Crystal; Symmetry; Theory; Theoretical direct band gap [eV]
YNbN2S; P-6m2; DFT-PBE; 0.481